Computed values

1. YBi3O2S4 (Cm): DFT-r2SCAN mass density 6.860 g/cc, mean nearest-neighbour distance 2.457 Å, a 12.92 Å, unit-cell edge length b 5.659 Å, unit-cell parameter c 6.829 Å, conventional unit cell angle β 121.8 deg
2. AgAlO2 (Pna21), +3.6% shear strain between [001] and [010]: DD-RSH-CAM (remark: doubtful: differences from other cells or methods may come from unequal k-meshes, smearings or other settings) theoretical E_g^dir 4.270 eV
3. TaNb2Cr2Mo (Cmmm): HSE12 volume 15.3 Å³/atom
4. Ti2RhPt (P4/mmm, No. 123): DFT-PBEsol density of states within about 0.4 eV of the Fermi energy 1.056 states/eV per atom, highest phonon frequency at q = 0 for the cell used in the calculation 288.0 cm-1